DFT results

compound & space group & functional & result \\
\hline
PbFe2PaO8 & I-4m2 & r2SCAN+U & per-atom electron population of the occupied Pb(6s) states 1.0; occupied Pb 6s band center relative to the Fermi level -7.15 eV; per-atom electron population of the occupied Pb(6p) states 0.8; occupied Pb 6p band center relative to the Fermi level -3.98 eV; per-atom electron population of the occupied Fe(3d) states 5.7; occupied Fe 3d band center relative to the Fermi level -5.19 eV \\
antiperovskite Ca3NSb & - & r²SCAN & per-atom electron population of the occupied Sb(5s) states 1.8; band center ε_5s − E_VBM of occupied Sb states -8.84 eV; per-atom electron population of the occupied Sb(5p) states 4.9; band center ε_5p − E_VBM of occupied Sb states -1.99 eV; per-atom electron population of the occupied N(2p) states 4.9; band center ε_2p − E_VBM of occupied N states -1.58 eV \\
Cu5GeSn & No. 123 & r²SCAN & per-atom electron population of the occupied Cu(3d) states 9.8; occupied Cu 3d band center relative to the Fermi level -3.33 eV; per-atom electron population of the occupied Sn(5s) states 1.5; occupied Sn 5s band center relative to the Fermi level -8.14 eV; per-atom electron population of the occupied Sn(5p) states 3.4; occupied Sn 5p band center relative to the Fermi level -3.79 eV \\
In2Sc3Y3 & No. 47 & r²SCAN & per-atom electron population of the occupied Y(4d) states 2.2; occupied Y 4d band center relative to the Fermi level -1.31 eV; per-atom electron population of the occupied Sc(3d) states 1.7; occupied Sc 3d band center relative to the Fermi level -0.96 eV; per-atom electron population of the occupied In(5s) states 1.2; occupied In 5s band center relative to the Fermi level -5.78 eV \\
AgAu2Y5 & No. 140 & r²SCAN & per-atom electron population of the occupied Y(4d) states 2.1; occupied Y 4d band center relative to the Fermi level -1.68 eV; per-atom electron population of the occupied Ag(4d) states 9.7; occupied Ag 4d band center relative to the Fermi level -4.90 eV; per-atom electron population of the occupied Au(5d) states 9.5; occupied Au 5d band center relative to the Fermi level -5.27 eV \\
C21H14F2OS & No. 4 & r2SCAN+rVV10 & per-atom electron population of the occupied C(2p) states 2.8; band center ε_2p − E_VBM of occupied C states -5.29 eV; per-atom electron population of the occupied H(1s) states 0.7; band center ε_1s − E_VBM of occupied H states -6.27 eV; per-atom electron population of the occupied O(2p) states 4.1; band center ε_2p − E_VBM of occupied O states -5.77 eV \\
B2CrZr & No. 38 & r²SCAN & per-atom electron population of the occupied Zr(4d) states 3.0; occupied Zr 4d band center relative to the Fermi level -2.90 eV; per-atom electron population of the occupied Cr(3d) states 5.1; occupied Cr 3d band center relative to the Fermi level -2.07 eV; per-atom electron population of the occupied B(2p) states 2.5; occupied B 2p band center relative to the Fermi level -4.40 eV \\
Rb2CaCeSe4 & P2/m & r2SCAN+rVV10 & per-atom electron population of the occupied Rb(4p) states 6.0; band center ε_4p − E_VBM of occupied Rb states -10.31 eV; per-atom electron population of the occupied Ce(5d) states 2.1; per-atom electron population of the occupied Ce(4f) states 1.0; band center ε_4f − E_VBM of occupied Ce states -0.64 eV; per-atom electron population of the occupied Se(4p) states 4.9 \\
BiCScY2 & No. 123 & r²SCAN & per-atom electron population of the occupied Y(4d) states 2.1; per-atom electron population of the occupied Sc(3d) states 1.8; occupied Sc 3d band center relative to the Fermi level -2.10 eV; per-atom electron population of the occupied C(2p) states 3.4; occupied C 2p band center relative to the Fermi level -2.77 eV; per-atom electron population of the occupied Bi(6s) states 1.6 \\
Fe2Rh3Sr & No. 191 & r²SCAN & per-atom electron population of the occupied Fe(3d) states 6.5; occupied Fe 3d band center relative to the Fermi level -3.47 eV; per-atom electron population of the occupied Rh(4d) states 8.5; occupied Rh 4d band center relative to the Fermi level -2.33 eV \\
Cr3GeN & No. 113 & r²SCAN & per-atom electron population of the occupied Cr(3d) states 4.9; occupied Cr 3d band center relative to the Fermi level -2.44 eV; per-atom electron population of the occupied Ge(4s) states 1.4; occupied Ge 4s band center relative to the Fermi level -9.54 eV; per-atom electron population of the occupied Ge(4p) states 3.1; occupied Ge 4p band center relative to the Fermi level -3.63 eV \\
CuZnZr & No. 187 & r²SCAN & per-atom electron population of the occupied Zr(4d) states 3.5; occupied Zr 4d band center relative to the Fermi level -2.06 eV; per-atom electron population of the occupied Cu(3d) states 9.7; occupied Cu 3d band center relative to the Fermi level -3.30 eV; per-atom electron population of the occupied Zn(3d) states 9.9; occupied Zn 3d band center relative to the Fermi level -7.45 eV \\